Simulation summary

CaPu4O12 in C2/m, No. 12; DFT-r2SCAN; electron effective mass for density of states calculations: 9.3 m_e; effective conduction band density of states (300 K): 7.2e+20 cm^-3; separation between the lowest conduction band and the next one of the same spin: 0.11 eV; hole mass: 6.6 m_e; hole DOS effective mass: 7.5 m_e; NV (300 K): 5.1e+20 cm^-3
MgSe in R3m, No. 160; r2SCAN+rVV10; electron effective mass for density of states calculations: 0.22 m_e; effective conduction band density of states (300 K): 2.5e+18 cm^-3; energy separation between the two lowest conduction bands: 1.36 eV; hole mass: 1.6 m_e; hole DOS effective mass: 2.3 m_e; NV (300 K): 8.9e+19 cm^-3
Fr4HBr3 in Cmmm, No. 65; r2SCAN+rVV10; electron effective mass for density of states calculations: 0.85 m_e; effective conduction band density of states (300 K): 2e+19 cm^-3; energy separation between the two lowest conduction bands: 0.36 eV; hole mass: 7.9 m_e; hole DOS effective mass: 7.5 m_e; NV (300 K): 5.1e+20 cm^-3
MgCoFe4O8 in R3m; r2SCAN+U; electron effective mass for density of states calculations: 2.8 m_e; effective conduction band density of states (300 K): 1.2e+20 cm^-3; separation between the lowest conduction band and the next one of the same spin: 0.00 eV; energy separation to the opposite-spin conduction band minimum: 0.43 eV; hole mass: 2.0 m_e; hole DOS effective mass: 3.0 m_e
SrV2O6 in C2/m, No. 12; DFT-r2SCAN; electron effective mass for density of states calculations: 18 m_e; effective conduction band density of states (300 K): 2e+21 cm^-3; energy separation between the two lowest conduction bands: 0.00 eV; hole mass: 8.0 m_e; hole DOS effective mass: 18 m_e; NV (300 K): 1.9e+21 cm^-3
La2GeO4(CO3) in P-1, No. 2; DFT-r2SCAN; electron effective mass for density of states calculations: 10 m_e; effective conduction band density of states (300 K): 8.2e+20 cm^-3; energy separation between the two lowest conduction bands: 0.06 eV; hole mass: 3.8 m_e; hole DOS effective mass: 4.1 m_e; NV (300 K): 2.1e+20 cm^-3
FrNaCl2 in P4/nmm, No. 129; r2SCAN+rVV10; electron effective mass for density of states calculations: 0.37 m_e; effective conduction band density of states (300 K): 5.7e+18 cm^-3; energy separation between the two lowest conduction bands: 0.98 eV; hole mass: 2.5 m_e; hole DOS effective mass: 12 m_e; NV (300 K): 1.1e+21 cm^-3
RbTaOCl4 in C2, No. 5; r2SCAN+rVV10; electron effective mass for density of states calculations: 2.4 m_e; effective conduction band density of states (300 K): 9.4e+19 cm^-3; energy separation between the two lowest conduction bands: 0.31 eV; hole mass: 2.4 m_e; hole DOS effective mass: 5.4 m_e; NV (300 K): 3.1e+20 cm^-3
RaSe3 in P-421m, No. 113; r2SCAN+rVV10; electron effective mass for density of states calculations: 0.77 m_e; effective conduction band density of states (300 K): 1.7e+19 cm^-3; energy separation between the two lowest conduction bands: 0.06 eV; hole mass: 1.9 m_e; hole DOS effective mass: 2.9 m_e; NV (300 K): 1.2e+20 cm^-3
Cs2NaYAt6 in Fm-3m; r2SCAN+rVV10; electron effective mass for density of states calculations: 5.1 m_e; effective conduction band density of states (300 K): 2.9e+20 cm^-3; energy separation between the two lowest conduction bands: 0.00 eV; hole mass: 1.1 m_e; hole DOS effective mass: 4.4 m_e; NV (300 K): 2.3e+20 cm^-3
C16H14Cl3N3O in P-1, No. 2; r2SCAN+rVV10; electron effective mass for density of states calculations: 8.4 m_e; effective conduction band density of states (300 K): 6.1e+20 cm^-3; energy separation between the two lowest conduction bands: 0.00 eV; hole mass: 4.4 m_e; hole DOS effective mass: 6.5 m_e; NV (300 K): 4.2e+20 cm^-3
AgIn(SO4)2 in C2/m; DFT-r2SCAN; electron effective mass for density of states calculations: 0.50 m_e; effective conduction band density of states (300 K): 8.8e+18 cm^-3; energy separation between the two lowest conduction bands: 2.59 eV; hole mass: 6.6 m_e; hole DOS effective mass: 15 m_e; NV (300 K): 1.4e+21 cm^-3